Computed values

| crystal | space group | system | theory | remark | substitution energy E_sub [eV] |
|---|---|---|---|---|---|
| NiPdF6 | R-3, #148 | nickel-site copper, substituted fraction x = 1/4 | r²SCAN | - | 1.54 |
| Mo4C3Si | Pmm2 | In substituting for Si, 1 in 4 | MS-PBEl | doubtful: it includes the strain energy of another functional's geometry | 4.30 |
| Al4InZn3Sr2 | C222, #21 | zinc-site lithium (4-fold site), substituted fraction x = 1/9 | MACE-MPA-0 (machine-learned potential) | - | -0.08 |
| TiZr3O8 | Fmm2, #42 | zirconium-site hafnium (4-fold site), substituted fraction x = 1/6 | LAK | doubtful: it includes the strain energy of another functional's geometry | -0.30 |
| Sn2Hg3Ag4Se9 | P1, #1 | mercury-site copper (site 1 of 3), substituted fraction x = 1/6 | GGA-PBEsol | - | 0.20 |
| CuIr2La2 | C2/m, #12 | lanthanum-site hafnium, substituted fraction x = 1/12 | DFT-LDA | doubtful: it includes the strain energy of another functional's geometry | 0.30 |
| tetragonal AlPt3 | P4/mbm, #127 | aluminum-site indium, substituted fraction x = 1/8 | HSE | - | 1.65 |
| SnGe2SiSe8 | P2, #3 | germanium-site indium (site 2 of 2), substituted fraction x = 1/8 | MACE-MPA-0 (machine-learned potential) | - | -0.10 |
| In4IrBa | Pmma, #51 | indium-site mercury (next to 2 Ir), substituted fraction x = 1/16 | SevenNet-l3i5 (machine-learned potential) | - | 0.35 |
| V5S4 | I4/m, #87 | sulfur-site bromine, substituted fraction x = 1/12 | HSE | doubtful: it includes the strain energy of another functional's geometry | 2.52 |
| niobium monosulfide | P3m1, #156 | niobium-site rhenium, substituted fraction x = 1/18 | r²SCAN+SOC | doubtful: it includes the strain energy of another functional's geometry | 3.15 |
| Pt7ZrGe2 | Fmmm, #69 | platinum-site iron (10-fold site), substituted fraction x = 1/21 | r²SCAN+rVV10 | doubtful: it includes the strain energy of another functional's geometry | 1.16 |